Simulation summary

According to PBEsol, Cu8In2Sb (C2/m) (on the lattice of Ag8In2Sb) has a DOS near EF (about ±0.4 eV) of 0.374 states/eV per atom.

According to WC, Ba3OsSb2O6 (P-3m1) has a DOS near EF (about ±0.4 eV) of 0.392 states/eV per atom.

At the LDA level, SrNb₂O₅ (#65) shows a DOS near EF (about ±0.4 eV) of 0.215 states/eV per atom.

According to vdW-DF-cx, InCuSe (#166) (remark: doubtful: the k-mesh, or the interpolation on it, may be too coarse) has a DOS near EF (about ±0.4 eV) of 0.375 states/eV per atom.

According to r²SCAN+SOC, Mo₅Ge₃ (#140) (uniaxial strain ε = -1.5% along [001]) has a DOS near EF (about ±0.4 eV) of 0.616 states/eV per atom.

At the r²SCAN level, Ti₃Ru₃IrPt₂Sn₃ (#44) (uniaxially strained by +2.25% along [100], zero transverse strain) (remark: doubtful: the average over energy may be far from the value at the Fermi level itself, and can even change the other way) shows a DOS near EF (about ±0.4 eV) of 0.341 states/eV per atom.

At the r²SCAN level, Fe₂Pd₃Au (#123) (spins antiparallel between neighbouring (100) planes) shows a DOS near EF (about ±0.4 eV) of 0.701 states/eV per atom and a largest local magnetic moment (spin contribution) of 3.311 μB.

At the r²SCAN+rVV10 level, tungsten diselenide (#205) (under 8 GPa) shows a DOS near EF (about ±0.4 eV) of 1.050 states/eV per atom and a H − H(P-6m2) of 561.5 meV/atom.

According to PBEsol, Sc₃SiSe₂ (#15) has a DOS near EF (about ±0.4 eV) of 0.335 states/eV per atom.

At the rev-vdW-DF2 level, Pt3NiTe8 (R-3m) (on the lattice of Pt3NiSe8) shows a DOS near EF (about ±0.4 eV) of 0.475 states/eV per atom.

According to r²SCAN, Mo3GaC2 (P63/mmc) has a DOS near EF (about ±0.4 eV) of 0.651 states/eV per atom.

At the r²SCAN level, Mn₁₃Fe₃ (#38) ((100) biaxial strain, ε∥ = +2.4%, ε⊥ = 0) shows a DOS near EF (about ±0.4 eV) of 0.738 states/eV per atom, a spin polarization P close to the Fermi level of -50.16 %, a largest local magnetic moment (spin contribution) of 3.717 μB, a strain energy per atom of 21.35 meV/atom and an average in-plane stress (tensile positive) of -6.918 GPa.

According to vdW-DF2, YZrTiNi₉ (#160) (+1% equibiaxial strain in (0001)) has a DOS near EF (about ±0.4 eV) of 1.102 states/eV per atom.

At the r²SCAN level, CeAgCd₂ (#131) shows a DOS near EF (about ±0.4 eV) of 0.864 states/eV per atom, a spin polarization P close to the Fermi level of 34.70 % and a largest local magnetic moment (spin contribution) of 1.214 μB.

At the MS0 level, Ca₅Ga₂As₄ (#64) shows a DOS near EF (about ±0.4 eV) of 0.110 states/eV per atom.

At the r²SCAN+rVV10 level, NbMo₃SSe₇ (#156) (-0.8% equibiaxial strain in (0001)) shows a DOS near EF (about ±0.4 eV) of 0.222 states/eV per atom, a strain energy per atom of 1.881 meV/atom and an average in-plane stress (tensile positive) of -1.839 GPa.

According to r²SCAN-L, Nb₁₁W (#71) has a DOS near EF (about ±0.4 eV) of 1.343 states/eV per atom.

At the HSE06 level, FeCoAl₂ (#139) shows a DOS near EF (about ±0.4 eV) of 0.300 states/eV per atom.

At the PBEsol level, Ta3Al2S6 (R32) shows a DOS near EF (about ±0.4 eV) of 0.254 states/eV per atom.

At the rVV10 level, HfTaSe₃Te (#6) shows a DOS near EF (about ±0.4 eV) of 0.466 states/eV per atom.

At the GFN1-xTB (tight binding) level, Nb₂MoWSe₈ (#6) (+1% equibiaxial strain in (001)) (remark: doubtful: it relaxed to a cell whose proportions differ from the given one's by over 8%) shows a DOS near EF (about ±0.4 eV) of 0.581 states/eV per atom, a strain energy per atom of 1.640 meV/atom and an average in-plane stress (tensile positive) of 1.434 GPa.

At the optPBE-vdW level, La₃YSc₂O₆ (#12) (uniaxial strain ε = -0.5% along [001]) shows a DOS near EF (about ±0.4 eV) of 0.355 states/eV per atom.

At the LDA level, Pb₂Bi₂S₅ (#164) (ordered, space group P-3m1, 0% unlike pairs) shows a DOS near EF (about ±0.4 eV) of 0.433 states/eV per atom.

According to HSE06, Nb₁₀Mo (#12) has a DOS near EF (about ±0.4 eV) of 1.002 states/eV per atom.